Simulation summary

[r2SCAN+rVV10] bare tungsten(110), reaction Hf(OtBu)4 → C16H35HfO4* + H* (by C-H scission; Hf(OtBu)4 = tetrakis(tert-butoxo)hafnium) at a full inhibitor layer of bis(dimethylamino)dimethylsilane (bound by SiMe2(NMe2)2 → SiC4H12N* + C2H6N*; 1.3 per nm²), less one molecule per cell,, 1.48 nm² surface unit cell: Bader atomic charge of the W atom taking part in the reaction, at the transition state = 0.25 e, Bader atomic charge of the C atom taking part in the reaction, at the transition state = -0.26 e, Bader atomic charge of the H atom taking part in the reaction, at the transition state = -0.13 e